cubic Rh in Fm$\bar{3}$m, #225, unsupported (110) film with a thickness of 2.29 nm, made, 17 atomic layers, 300 K, current along [1-10]
functional: PBEsol on rescaled r2SCAN geometries
remark: not checked against measurements; functionals differ widely on its moments
G$_{ball}$/W (ΔE$_{F}$ = -0.2 eV): 48.3 G₀/nm
G$_{ball}$/W (ΔE$_{F}$ = -0.1 eV): 50.0 G₀/nm
G$_{ball}$/W (ΔE$_{F}$ = +0.1 eV): 53.5 G₀/nm
G$_{ball}$/W (ΔE$_{F}$ = +0.2 eV): 54.0 G₀/nm

a-In–Ga–Zn–O with cation ratio In:Ga:Zn = 1:2:1, O atom (bonded to 3 In; 3.55 Å from the defect) at an O vacancy holding one H (charge -1; as H on metal; the missing O was bonded to 1 In, 2 Ga and 1 Zn; nearest metals Ga at 1.6 Å, In at 1.8 Å, Ga at 2.1 Å, Zn at 2.6 Å and Zn at 3.6 Å)
functional: HSE06 on r2SCAN geometries
remark: such values missed their lab check; a learned potential made the glass; metals trap two of the electrons, and in HSE06 such forms are almost never as stable as charge +1
¹⁷O quadrupole coupling C_Q (eQV_zz/h): 6.12 MHz

cubic C in Fd$\bar{3}$m, #227, H interstitial, in its lowest form at each charge
functional: HSE06
transition level ε(0/+1) measured from the VBM: 1.58 eV
rate of change with pressure of E$_{T}$ − E$_{V}$ for the (+1/0) level: 9 meV/GPa
pressure coefficient of the energy separation from the (+1/0) level up to the CBM: -4 meV/GPa

transfer of one hydrogen atom from adsorbed Mo(NH)(CO) to the Mo/N-terminated β-Mo$_{2}$N(001) surface to leave adsorbed MoN(CO)
functional: rev-vdW-DF2
remark: this method missed its lab check
E$_{TS}$ − E$_{IS}$, with the adsorbed reactant as initial state: 1.26 eV

amorphous gallium-zinc oxide (2:1 Ga:Zn), O atom (neighbours Zn at 1.86 Å (which has 3 O), Zn at 1.90 Å (4 O), Zn at 1.91 Å (4 O); 2.55 Å from the defect) at interstitial H (charge 0; as H on metal; nearest metals Zn at 1.7 Å, Zn at 2.8 Å, Ga at 3.2 Å, Ga at 3.3 Å and Ga at 3.4 Å)
functional: r²SCAN
remark: a learned potential made the glass; this form is never the stable one in HSE06
¹⁷O isotropic hfcc: -32.0 MHz
¹⁷O hyperfine coupling A$_{xx}$ (smallest-magnitude principal value): 2.0 MHz
intermediate-magnitude ¹⁷O A-tensor principal component: 2.0 MHz
largest-magnitude principal component of the oxygen-17 hyperfine interaction: -101 MHz

MeNH2 adsorbed on Si(111), with one H on each top Si atom, coverage 0.87 per nm², intact
functional: HSE06-D3//r2SCAN+rVV10
remark: not checked against measurements
electronic adsorption energy ΔE$_{ads}$, exothermic negative: -0.24 eV

a-InGaZnO$_{4}$ (cooling rate 270 K/ps), In atom (bonded to 6 O; 3.24 Å from the defect) at an O vacancy (charge +2; the missing O was bonded to 3 In; nearest metals In at 2.3 Å, In at 2.5 Å, In at 2.7 Å, In at 3.2 Å and Ga at 3.5 Å)
functional: LAK on r2SCAN geometries
remark: such values missed their lab check, which had only other elements; a learned potential made the glass
QCC C_Q for In-115: 171 MHz

polar orthorhombic (Pca21) HfO2 with La on 6.25% of the cation sites, Sc on 6.25% of the cation sites and compensating vacancies on 3.12% of the O sites, stress-free, one quasi-random Hf28La2Sc2O62 cell
functional: LDA
remark: not checked against measurements
unit-cell dimension a: 5.196 Å
b: 4.993 Å
c: 5.046 Å

a-In–Ga–Zn–O with cation ratio In:Ga:Zn = 2:1:1, O atom (of those within 4 Å) whose 1s level changes most at an O vacancy (charge +2)
functional: HSE06 ΔSCF on r2SCAN geometries
remark: not checked against measurements; a learned potential made the glass; some sites aren't minima in HSE06; some sites include a lasting rearrangement of the glass
1σ spread of the O 1s core-level binding-energy shift over 26 sites: 0.42 eV

acetylacetone (enol) adsorbed on bare monoclinic HfO2(001), coverage 0.95 per nm², reacted: split into C5H7O2 (on Hf) and H (on O), 1 O-H bond opened
functional: HSE06-D3//r2SCAN+rVV10
remark: the surface is metastable, as it has a lower form; other products may be lower
reactive adsorption energy from the gas (negative if exothermic): -4.17 eV

wurtzite AlN in P6$_{3}$mc, #186, Ge on the Al site, charge -1, no free-carrier scattering, 1e20 defects/cm³, averaged over directions
functional: HSE06 (partly with r2SCAN force constants) + T-matrix and Boltzmann transport
remark: the same calculation in r2SCAN missed its lab check on dopants that give free carriers; the defect's scattering is probably a little low
lattice thermal conductivity at 300 K with a boundary scattering length of 20 nm: 26.6 W m⁻¹ K⁻¹
lattice thermal conductivity at 300 K with a boundary scattering length of 100 nm: 50.5 W m⁻¹ K⁻¹
lattice thermal conductivity at 300 K with a boundary scattering length of 1000 nm: 71.9 W m⁻¹ K⁻¹

post-reactive complex for AlCl3 + SiH4 → Al(SiH3)Cl2 + HCl (silylation, gas phase), singlet
functional: ωB97X-D3(BJ)
Al–Cl distance (bond broken in the reaction): 2.59 Å
MBO of the Al–Cl bond that breaks in the reaction: 0.36
H–Si distance (bond broken in the reaction): 4.38 Å
MBO of the H–Si bond that breaks in the reaction: 0.00
r(Al–Si) for the bond made in the reaction: 2.41 Å
Mayer bond order of the new Al–Si bond made by the reaction: 0.96